| compound | space group | system | lab value | method | remark | result |
|---|---|---|---|---|---|---|
| bcc Y | No. 229 | at 2 gigapascals | Y (hcp, P63/mmc) at ambient pressure: bulk modulus 41 GPa | HSE06 hybrid DFT | - | K_0 44 GPa |
| Pt2Ag3 | R-3m | - | - | DFT (PBEsol) | - | DOS within ~0.2 eV of E_F 0.375 states/eV per atom |
| As2SeOBr2 | No. 6 | - | - | DD-r2SCANH | - | computed minimum direct band gap 2.459 eV |
| V3Co | No. 223 | under uniaxial strain of +1% in the [110] direction | - | MEAM (force field) | - | strain energy E_s 0.749 meV per atom; axial stress under uniaxial loading (tensile positive) 1.862 GPa |
| MgTaPd6 | No. 123 | - | - | HSE06 hybrid DFT | - | ΔH_f -0.70 eV atom⁻¹ |
| SO2 | No. 41 | - | - | DFT-LDA | doubtful: it includes the strain energy of another functional's geometry | ΔH_f -1.25 eV atom⁻¹ |
| Co2AlSi2 | No. 164 | - | - | PBEsol+DMFT | - | max. long-lived d moment (PM state) 0.061 Bohr magnetons; largest instantaneous d-shell magnetic moment 1.284 Bohr magnetons; m*/m_band 1.184 |
| In3Al2N4As | No. 44 | +1.6% (001) biaxial strain | - | GAM | - | DOS within ~0.2 eV of E_F 0.092 states/eV per atom; strain energy E_s 3.439 meV per atom; direction-averaged in-plane stress σ_ip (positive for tension) 2.257 GPa |
| KV2Br6 | No. 162 | FM spin arrangement | - | SOGGA | - | magnetic moment per atom 0.56 μB/atom |
| Fe7GaAl4 | No. 164 | - | - | MACE-MPA-0 (machine-learned potential) | - | mean atomic volume 12.4 Å^3/atom |
| CdZn2SeTe2 | No. 156 | - | - | TPSSh | - | computed minimum direct band gap 0.918 eV |
| SnSi2 | No. 53 | under uniaxial strain of +3% in the [010] direction | - | r2SCAN meta-GGA | - | DOS within ~0.4 eV of E_F 0.136 states/eV per atom; strain energy E_s 6.496 meV per atom; axial stress under uniaxial loading (tensile positive) 2.806 GPa |